First-principles data

HSE predicts that the V<sub>P</sub>–V<sub>In</sub> center in zinc-blende indium monophosphide (charge +1, spin 1/2, about Cs symmetry, nucleus: P with 4 In at 2.56 Å, 4.09 Å from the atom with the most spin, mean of 2 alike) (remark: the isotropic part lacks core polarization) has a weakest principal phosphorus-31 hyperfine coupling of 10.5 MHz, an intermediate-magnitude principal value of the ³¹P hyperfine tensor of 11.1 MHz and a ³¹P principal hyperfine coupling constant (largest in magnitude) of 60.2 MHz.

HSE gives V<sub>P</sub> in zinc-blende gallium monophosphide (space group F-43m, cubic) (charge +2, spin 1/2, about C3v symmetry, nucleus: P with 4 Ga at 2.35 to 2.36 Å, 5.77 Å from the atom with the most spin, mean of 3 alike) (remark: this charge is never the stable one; the isotropic part lacks core polarization) a weakest principal phosphorus-31 hyperfine coupling of 5.62 MHz, an intermediate-magnitude principal value of the ³¹P hyperfine tensor of 5.76 MHz and a ³¹P principal hyperfine coupling constant (largest in magnitude) of 13.3 MHz.

HSE predicts that P on Al's site in α-Al2O3 (space group R-3c) (charge +1, spin 1/2, about C3 symmetry, nucleus: P with 3 O at 1.64 Å, part of the defect and with the most spin) (remark: this charge is never the stable one; the isotropic part lacks core polarization) has a weakest principal phosphorus-31 hyperfine coupling of 5846 MHz, an intermediate-magnitude principal value of the ³¹P hyperfine tensor of 5846 MHz and a ³¹P principal hyperfine coupling constant (largest in magnitude) of 6282 MHz.

HSE predicts that Mg on Si's site next to P on Si's site in α-quartz SiO2 (space group P3221) (charge 0, spin 1/2, about C1 symmetry, nucleus: P with 4 O at 1.48 to 1.55 Å, part of the defect, 4.16 Å from the atom with the most spin) (remark: HSE06, which gave the structure, may spread the hole too far; the isotropic part lacks core polarization) has a weakest principal phosphorus-31 hyperfine coupling of -0.45 MHz, an intermediate-magnitude principal value of the ³¹P hyperfine tensor of 0.61 MHz and a ³¹P principal hyperfine coupling constant (largest in magnitude) of -0.63 MHz.